PBEsol ΔSCF on r2SCAN+rVV10 geometries gives a surface Ru atom (bonded to 9 Ru, and to 2 C of the adsorbate; 0.1 Å above the adsorbate-free surface's top heavy atom; one of 2 alike) beside reacted thiophene (rearranged) on bare Ru(0001) (coverage 0.99 per nm²) (remark: its lab check passed, but had no case like this; other products may be lower) a core-level Ru 3d5/2 binding energy (from the Fermi level, calibrated to one measured line) of 279.71 eV and a core-level Ru 3d5/2 binding-energy shift (relative to the substrate's own line) of -0.29 eV.
r2SCAN ΔSCF on r2SCAN+rVV10 geometries gives a surface Ru atom (bonded to 2 H, 6 Al and 4 Ru; 0.1 Å above the adsorbate-free surface's top heavy atom) beside reacted CoCp2 (split into C10H8Co (on Ru) and 2 × H (on Ru)) on clean RuAl(110) (surface coverage 1.00 nm⁻²) (remark: its lab check passed, but had no case like this; its calibration, in a metal, may not carry over; other products may be lower) a core-level Ru 3d5/2 binding energy (from the Fermi level, calibrated to one measured line) of 278.85 eV.